Crystal, Theory, Closest atomic contact across the interface [angstrom], Dipole-induced potential shift at the interface [eV]
MoSe2 (0001) [P6_3/mmc] with an YAg (111) [Pm-3m] overlayer, r²SCAN+rVV10, 2.79, -1.85
BN (0001) [P6_3/mmc] with a Zr2Ni (110) [I4/mcm] overlayer, r²SCAN+rVV10, 2.42, 0.65
Si (100) [Fd-3m] with a CdSe (100) [F-43m] overlayer, r²SCAN+rVV10, 2.27, 0.51
InSe (0001) [P6_3/mmc] with a TaIr3 (110) [Pm-3m] overlayer, r²SCAN+rVV10, 2.46, 0.12